Simulation summary

According to r²SCAN, orthorhombic ordered Cd0.5Mg0.5S0.25Te0.75 (space group Pmm2) has a ΔEf of -0.89 eV/atom.

According to r2SCAN+rVV10, orthorhombic Cu3AgRu2 (space group Amm2) has a ΔEf of 0.47 eV/atom.

According to PBEsol, rhombohedral ordered Cd0.25Hg0.75Se0.75Te0.25 (space group R3m) has a ΔEf of -0.26 eV/atom.

At the PBEsol level, monoclinic VNbHfSrO8 (space group Cm) shows a ΔEf of -2.92 eV/atom.

According to MS-B86bl, orthorhombic ruthenium monosilicide (RuSi) (space group Pnma) (remark: doubtful: it includes the strain energy of another functional's geometry) has a ΔEf of -0.54 eV/atom. Measurements on RuSi (phase not stated) find a formation enthalpy of -0.438 eV/atom (298 K).

At the RPA@r2SCAN level, MgV2O6 (space group C2/m) (remark: doubtful: it includes the strain energy of another functional's geometry) shows a ΔEf of -2.50 eV/atom. Experimentally, it has a formation enthalpy of -526.19 kcal/mol, or -2.5353 eV/atom (298 K).

At the PET-OMat-S (machine-learned potential) level, trigonal ordered Hf0.5Ti0.5SnC2 (space group P3m1) shows a ΔEf of 0.31 eV/atom.

At the r²SCAN level, hexagonal Ru2Si (space group P-62m) shows a ΔEf of -0.33 eV/atom.